Calculated properties

| Formula | System | Method | Remark | H(298 K) − ΣH(free reactants, 298 K) [kJ mol⁻¹] |
|---|---|---|---|---|
| reactant complex (RC) for the abstraction MoO2I2(g) + CH3(g) → MoO2I(g) + CH3I(g) | multiplicity = 2 | r²SCAN-D4//ωB97X-D3(BJ) | not checked against measurements | 17.0 |
| reactant complex of the gas-phase reaction Hf(CH3)2Cp2 + Si(OH)(CH3)(OSiH3)2 → Hf(OSi(CH3)(OSiH3)2)(CH3)2Cp + CpH | singlet; second reactant: a molecular model of a silanol beside a methyl; surface modeled: a low-k organosilicate | PBE0-D3(BJ)//ωB97X-D3(BJ) | not checked against measurements | -28.2 |
| pre-reactive complex for gas-phase ligand exchange between AlF3 and SiH3N(CH3)2 to give Al(N(CH3)2)F2 and SiH3F | calculated as a singlet | ωB97M-V//ωB97X-D3(BJ) | not checked against measurements | -166.0 |
| reactant complex (RC) for the abstraction MoO2Cl2(g) + SiCl3(g) → MoO2Cl(g) + SiCl4(g) | multiplicity = 2 | PBE0-D3(BJ)//ωB97X-D3(BJ) | not checked against measurements | -12.3 |
| the reactant complex of the gas-phase protolysis WOCl4 + H2O2 → WO(OOH)Cl3 + HCl | singlet | r²SCAN-D4//ωB97X-D3(BJ) | not checked against measurements | -57.8 |
| pre-reactive complex for the protonolysis reaction TaBr5 + N2H4 → Ta(NH2NH)Br4 + HBr in the gas phase | calculated as a singlet | r²SCAN-D4//ωB97X-D3(BJ) | not checked against measurements | -119.9 |
| product complex of the gas-phase reaction C6H5NH2 + Si(OH)3(Si(OH)3) → SiH(OH)3 + Si(OH)3(NHC6H5) | singlet; second reactant: a molecular model of an oxygen vacancy, which is an Si-Si bond; surface modeled: silica | PW6B95-D3(BJ)//ωB97X-D3(BJ) | not checked against measurements | -139.8 |
| the reactant complex of the gas-phase reaction Al(CH3CH(CH3)O)(CH3)2 + Si(O)(OSiH3)2 → Al(OSi(OSiH3)2(OCH(CH3)2))(CH3)2 | singlet; second reactant: a molecular model of a silanone, which is an Si=O; surface modeled: silica | PW6B95-D3(BJ)//ωB97X-D3(BJ) | not checked against measurements | -237.2 |
| gas-phase adduct of PtCl2(CO) with SiH2Cl2 preceding oxidative addition to form Pt(SiH2Cl)Cl3(CO) | calculated as a singlet | ωB97M-V//ωB97X-D3(BJ) | not checked against measurements | -90.8 |
| pre-reaction complex of the gas-phase reaction HfI4 + SiH(NH2)3 → HfHI3 + SiI(NH2)3 | singlet; second reactant: a molecular model of a hydride on nitride; surface modeled: silicon nitride | r²SCAN-D4//ωB97X-D3(BJ) | not checked against measurements | -78.6 |
| product complex of the gas-phase ligand exchange Ru(Me-amd)2(CO)2 + SiH2Cl2 → Ru(Me-amd)Cl(CO)2 + SiH2ClN(C(CH3)(NCH3))(CH3) | singlet; Me-amd: N,N'-dimethylacetamidinate | PW6B95-D3(BJ)//ωB97X-D3(BJ) | not checked against measurements | -50.2 |
| the reactant complex of the gas-phase ligand exchange PtCl2(CO)2 + SiH2I2 → PtClI(CO)2 + SiH2ClI | singlet | ωB97M-V//ωB97X-D3(BJ) | not checked against measurements | -22.6 |
| product complex of the gas-phase reaction Hf(CH3)2Cp2 + SiH(OSiH3)3 → Hf(Si(OSiH3)3)(CH3)2Cp + CpH | singlet; second reactant: a molecular model of a hydride; surface modeled: silica | ωB97M-V//ωB97X-D3(BJ) | not checked against measurements | 179.7 |
| prereaction complex for the ligand exchange Pt(CH2CHCH2)2(g) + AlCl3(g) → Pt(CH2CHCH2)Cl(g) + Al(CH2CHCH2)Cl2(g) | calculated as a singlet | r²SCAN-D4//ωB97X-D3(BJ) | not checked against measurements | -98.6 |
| product complex for the gas-phase silylation reaction SiH3N(CH3)2 + SiHCl3 → SiH3SiCl3 + HN(CH3)2 | calculated as a singlet | ωB97M-V//ωB97X-D3(BJ) | not checked against measurements | 18.0 |
| the product complex of the gas-phase ligand exchange Rh(acac)(cod) + SiH2Cl2 → Rh(cod)Cl + SiH2ClOC(CH3)(CHC(CH3)(O)) | singlet; acac: acetylacetonate, cod: 1,5-cyclooctadiene | ωB97M-V//ωB97X-D3(BJ) | not checked against measurements | -46.1 |
| intermediate formed when MoCl4 undergoes gas-phase ligand exchange with BH3 to yield MoHCl3 and BH2Cl | total spin 1, having the pre-existing bonds as well as the new ones | PBE0-D3(BJ)//ωB97X-D3(BJ) | not checked against measurements | -83.7 |
| gas-phase adduct of Ni(PF3)3 with Si2H6 preceding oxidative addition to form Ni(SiH3)2(PF3)3 | calculated as a singlet | r²SCAN-D4//ωB97X-D3(BJ) | not checked against measurements | -94.2 |
| reactant complex of the gas-phase abstraction Ru(CH3)Cp(CO)2 + H → Ru(CH2)Cp(CO)2 + H2 | multiplicity = 2 | ωB97M-V//ωB97X-D3(BJ) | not checked against measurements | 0.9 |
| the reactant complex of the gas-phase protolysis NbI5 + CH3OH → Nb(CH3O)I4 + HI | singlet | r²SCAN-D4//ωB97X-D3(BJ) | not checked against measurements | -61.1 |
| reactant complex of the gas-phase ligand exchange TiCpCl3 + BH3 → TiHCpCl2 + BH2Cl | calculated as a singlet | PBE0-D3(BJ)//ωB97X-D3(BJ) | not checked against measurements | -33.4 |
| product complex of the gas-phase reaction Hf(N(CH3)2)4 + cyclo[NHSiH2NHSiH2] → Hf(cyclo[NSiH2NHSiH2])(N(CH3)2)3 + HN(CH3)2 | singlet; second reactant: a molecular model of a silazane ring of two Si; surface modeled: silicon nitride | PW6B95-D3(BJ)//ωB97X-D3(BJ) | not checked against measurements; a structure keeps a stray imaginary mode | -101.0 |
| prereaction complex for the ligand exchange SiH3N(CH3)2(g) + Al(CH3)2Cl(g) → SiH2ClN(CH3)2(g) + AlH(CH3)2(g) | calculated as a singlet | PW6B95-D3(BJ)//ωB97X-D3(BJ) | not checked against measurements | -108.8 |
| prereaction complex for the insertion GaF3(g) + SiF2(g) → Ga(SiF3)F2(g) | calculated as a singlet | r²SCAN-D4//ωB97X-D3(BJ) | not checked against measurements | -105.4 |
| product-side complex on the gas-phase ligand-exchange pathway from Nb(CH3O)5 + AlH3 to NbH(CH3O)4 + AlH2(CH3O) | calculated as a singlet | ωB97M-V//ωB97X-D3(BJ) | not checked against measurements | -199.4 |
| reactant complex of the gas-phase oxidative addition Ir(acac) + HI → IrH(acac)I | singlet; acac: acetylacetonate | r²SCAN-D4//ωB97X-D3(BJ) | not checked against measurements | -124.3 |
| the product complex of the gas-phase silylation AlH(CH3)2 + Si2Cl6 → Al(SiCl3)(CH3)2 + SiHCl3 | singlet | r²SCAN-D4//ωB97X-D3(BJ) | not checked against measurements | -51.3 |
| product-side complex on the gas-phase ligand-exchange pathway from Pt(CH3)2(CO)2 + BH3 to PtH(CH3)(CO)2 + BH2CH3 | calculated as a singlet | r²SCAN-D4//ωB97X-D3(BJ) | not checked against measurements | -112.4 |
| product complex of the gas-phase reaction Al(CH3CH(CH3)O)(CH3)2 + Si(OH)(OSiH3)3 → Al(CH3)2(OH) + Si(OSiH3)3(OCH(CH3)2) | singlet; second reactant: a molecular model of a lone silanol; surface modeled: silica | ωB97M-V//ωB97X-D3(BJ) | not checked against measurements | -111.9 |
| the reactant complex of the gas-phase addition WOF4 + N2H4 → W(NH2NH)(OH)F4 | singlet | PBE0-D3(BJ)//ωB97X-D3(BJ) | not checked against measurements | -76.9 |
| the reactant complex of the gas-phase ligand exchange Al(CH3)2Cl + AlI3 → Al(CH3)2I + AlClI2 | singlet | ωB97M-V//ωB97X-D3(BJ) | not checked against measurements | -85.7 |
| intermediate in the gas-phase reaction RhCl(CO)2 + SiH2Cl2 → Rh(SiHCl2)(CO)2 + HCl | singlet state, reacting bonds present: old Rh–Cl and new Rh–Si only | r²SCAN-D4//ωB97X-D3(BJ) | not checked against measurements | -90.6 |